First-principles data

- hexagonal La2O3, clean (0001) surface, ordered monolayer of the carboxylic acid C9H18O2 (R-COOH → RCOO* + H*, R = octyl, H* on a surface anion), 3.74 molecules per nm², 2 per cell: optB88-vdW on rev-vdW-DF2 geometries (remark: this kind of calculation missed its lab check; such changes were mostly too negative; includes a rearrangement of the surface) change in work function on coating (the step in the vacuum level, with no band bending) -0.95 eV
- bare Ir(111), ordered monolayer of the sulfonic acid C8H18O3S (R-SO3H → RSO3* + ½ H2, R = octyl), 3.93 molecules per nm², 1 per cell: BEEF-vdW on rev-vdW-DF2 geometries (remark: this kind of calculation missed its lab check; such changes were mostly too negative) change in work function on coating -0.21 eV
- clean rutile TiO2(110), ordered monolayer of the phosphonic acid C18H39O3P (R-PO(OH)2 → RPO3H* + H*, R = octadecyl, H* on a surface anion), 3.49 molecules per nm², 2 per cell: rev-vdW-DF2 (remark: this kind of calculation missed its lab check; sensitive to the slab's thickness; such changes were mostly too negative; protons moved, so the layer isn't quite the equation's product) change in work function on coating (the step in the vacuum level, with no band bending) -1.40 eV
- Ni(111) (clean surface), ordered monolayer of the carboxylic acid C12H24O3 (R-COOH → RCOO* + ½ H2, R = 11-hydroxyundecyl), 3.85 molecules per nm², 1 per cell: r2SCAN+rVV10 on rev-vdW-DF2 geometries (remark: this kind of calculation missed its lab check; such changes were mostly too negative) change in work function on coating -0.72 eV
- Rh(111) (clean surface), ordered monolayer of the carboxylic acid C12H24O3 (R-COOH → RCOO* + ½ H2, R = 11-hydroxyundecyl), 5.36 molecules per nm², 1 per cell: r2SCAN+rVV10 on rev-vdW-DF2 geometries (remark: this kind of calculation missed its lab check; such changes were mostly too negative) change in work function on coating -2.05 eV
- Pd(111) (clean surface), ordered monolayer of the phosphonic acid C10H6F17O3P (R-PO(OH)2 → RPO3H* + ½ H2, R = 1H,1H,2H,2H-perfluorodecyl), 2.54 molecules per nm², 1 per cell: optB88-vdW on rev-vdW-DF2 geometries (remark: this kind of calculation missed its lab check; r2SCAN+rVV10's magnetism here may be an artefact; such changes were mostly too negative; noisy by about 0.05 eV; without spin, though the layer may be magnetic) change in work function on coating 0.46 eV
- unmodified TiN (100) surface, ordered monolayer of the thiol C11H25NS (R-SH → RS* + ½ H2, R = 11-aminoundecyl), 4.48 molecules per nm², 2 per cell: rev-vdW-DF2 (remark: this kind of calculation missed its lab check; such changes were mostly too negative) change in work function on coating 1.12 eV
- bare WC(0001), ending in W, ordered monolayer of the carboxylic acid C11H5F17O2 (R-COOH → RCOO* + ½ H2, R = 1H,1H,2H,2H-perfluorodecyl), 3.42 molecules per nm², 1 per cell: BEEF-vdW on rev-vdW-DF2 geometries (remark: this kind of calculation missed its lab check; such changes were mostly too negative; a carboxylate has bent over, and binds through its carbon too) change in work function on coating 0.50 eV
- unmodified RuO2 (110) surface, ordered monolayer of the sulfonic acid C8H18O3S (R-SO3H → RSO3* + H*, R = octyl, H* on a surface anion), 3.4 molecules per nm², 2 per cell: BEEF-vdW on rev-vdW-DF2 geometries (remark: this kind of calculation missed its lab check; r2SCAN+rVV10's magnetism here may be an artefact; such changes were mostly too negative; without spin, though the layer may be magnetic) change in work function on coating 0.00 eV
- bare Cu(100), ordered monolayer of the thiol C6HF5S (R-SH → RS* + ½ H2, R = pentafluorophenyl), 2.63 molecules per nm², 1 per cell: BEEF-vdW on rev-vdW-DF2 geometries (remark: this kind of calculation missed its lab check; without the metal adatoms that real thiolates bind; such changes were mostly too negative) change in work function on coating 0.44 eV
- bare Al(111), ordered monolayer of the thiol C6HF5S (R-SH → RS* + ½ H2, R = pentafluorophenyl), 3.63 molecules per nm², 2 per cell: BEEF-vdW on rev-vdW-DF2 geometries (remark: this kind of calculation missed its lab check; such changes were mostly too negative; a thicker slab binds a little more weakly) change in work function on coating 0.99 eV
- Au(111) (clean surface), ordered monolayer of the amine C4H11N (R-NH2 → RNH2*, R = butyl), 3.92 molecules per nm², 2 per cell: r2SCAN+rVV10 on rev-vdW-DF2 geometries (remark: this kind of calculation missed its lab check; such changes were mostly too negative; without the herringbone reconstruction; not every molecule is bonded to the surface) change in work function on coating -1.83 eV
- unmodified NiAl (110) surface, ordered monolayer of the alkyne C6H10 (R-C≡CH → RCC* + ½ H2, R = butyl), 4.33 molecules per nm², 1 per cell: BEEF-vdW on rev-vdW-DF2 geometries (remark: this kind of calculation missed its lab check; such changes were mostly too negative) change in work function on coating -1.29 eV
- Pt(111) (clean surface), ordered monolayer of the phosphonic acid C11H26NO3P (R-PO(OH)2 → RPO3H* + ½ H2, R = 11-aminoundecyl), 3.75 molecules per nm², 1 per cell: rev-vdW-DF2 (remark: this kind of calculation missed its lab check; such changes were mostly too negative) change in work function on coating -2.40 eV
- Ti(0001) (clean surface), ordered monolayer of the amine C8H19N (R-NH2 → RNH2*, R = octyl), 4.49 molecules per nm², 1 per cell: r2SCAN+rVV10 on rev-vdW-DF2 geometries (remark: this kind of calculation missed its lab check; r2SCAN+rVV10's magnetism here may be an artefact; such changes were mostly too negative; without spin, though the layer may be magnetic) change in work function on coating -2.95 eV
- unmodified ZrN (100) surface, ordered monolayer of the phosphonic acid C18H39O3P (R-PO(OH)2 → RPO3H* + ½ H2, R = octadecyl), 3.18 molecules per nm², 1 per cell: BEEF-vdW on rev-vdW-DF2 geometries (remark: this kind of calculation missed its lab check; such changes were mostly too negative) change in work function on coating 0.22 eV
- bare tetragonal SrTiO3(001), TiO2-ended, ordered monolayer of the phosphonic acid C10H6F17O3P (R-PO(OH)2 → RPO3H* + H*, R = 1H,1H,2H,2H-perfluorodecyl, H* on a surface anion), 2.2 molecules per nm², 2 per cell: r2SCAN+rVV10 on rev-vdW-DF2 geometries (remark: this kind of calculation missed its lab check; such changes were mostly too negative) change in work function on coating (the step in the vacuum level, with no band bending) 0.04 eV
- unmodified GaN (10-10) surface, ordered monolayer of the phosphonic acid C7H9O3P (R-PO(OH)2 → RPO3H* + H*, R = benzyl, H* on a surface anion), 2.43 molecules per nm², 2 per cell: BEEF-vdW on rev-vdW-DF2 geometries (remark: this kind of calculation missed its lab check; such changes were mostly too negative; protons moved, so the layer isn't quite the equation's product) change in work function on coating (the step in the vacuum level, with no band bending) 0.46 eV
- bare Ag(111), ordered monolayer of the alkyne C6H10 (R-C≡CH → RCC* + ½ H2, R = butyl), 3.97 molecules per nm², 2 per cell: optB88-vdW on rev-vdW-DF2 geometries (remark: this kind of calculation missed its lab check; such changes were mostly too negative; noisy by about 0.05 eV) change in work function on coating -1.46 eV
- bare Ru(0001), ordered monolayer of the alkyne C12H5F17 (R-C≡CH → RCC* + ½ H2, R = 1H,1H,2H,2H-perfluorodecyl), 2.27 molecules per nm², 1 per cell: rev-vdW-DF2 (remark: this kind of calculation missed its lab check; such changes were mostly too negative) change in work function on coating 0.22 eV
- unmodified RuAl (110) surface, ordered monolayer of the sulfonic acid C12H26O3S (R-SO3H → RSO3* + ½ H2, R = dodecyl), 3.19 molecules per nm², 2 per cell: BEEF-vdW on rev-vdW-DF2 geometries (remark: this kind of calculation missed its lab check; r2SCAN+rVV10's magnetism here may be an artefact; such changes were mostly too negative) change in work function on coating -0.73 eV
- Ta(110) (clean surface), ordered monolayer of the thiol C11H24S (R-SH → RS* + ½ H2, R = undecyl), 5.21 molecules per nm², 2 per cell: r2SCAN+rVV10 on rev-vdW-DF2 geometries (remark: this kind of calculation missed its lab check; such changes were mostly too negative) change in work function on coating -2.69 eV
- bare monoclinic HfO2(001) substrate, ordered monolayer of the carboxylic acid C7HF5O2 (R-COOH → RCOO* + H*, R = pentafluorophenyl, H* on a surface anion), 1.9 molecules per nm², 1 per cell: BEEF-vdW on rev-vdW-DF2 geometries (remark: this kind of calculation missed its lab check; such changes were mostly too negative; the surface may rebuild to a lower form; the reference surface relaxed to a lower form) change in work function on coating (the step in the vacuum level, with no band bending) -0.91 eV
- unmodified MgO (100) surface, ordered monolayer of the thiol C4H10S (R-SH → RS* + H*, R = butyl, H* on a surface anion), 3.25 molecules per nm², 2 per cell: rev-vdW-DF2 (remark: this kind of calculation missed its lab check; such changes were mostly too negative; protons moved, so the layer isn't quite the equation's product) change in work function on coating (the step in the vacuum level, with no band bending) 0.55 eV